DFT (LDA) run on SiGe (R-3m), (11-20) surface, 5.9 Å film, hydrogen-capped (remark: doubtful: it includes the strain energy of another functional's geometry) finished: surface formation energy with respect to the bulk and H2 molecules = 0.188 J m⁻²
DFT (r2SCAN) run on NbWS4, neutral S vacancy defect (next to 1 Nb and 2 W) in a sheet, 36-atom supercell finished: work function φ = 5.79 eV
DFT (r2SCAN) run on HfWO4(100) (Cmmm), 13.5 Å thick layer (remark: doubtful: it includes the strain energy of another functional's geometry) finished: surface energy per unit area = 0.90 J m⁻²
hybrid DFT (HSE06) run on ilmenite NaSbO3, neutral Sb vacancy defect, 40-atom supercell finished: theoretical largest gap near EF = 1.283 eV, theoretical ε(lowest unoccupied) − ε(highest occupied) = 1.262 eV, cell spin magnetic moment = 5 μ_B, highest spin magnetic moment among all atomic sites = 0.678 μ_B; vs expt.: undoped NaSbO3 (ilmenite, R-3): band gap = 3.6 eV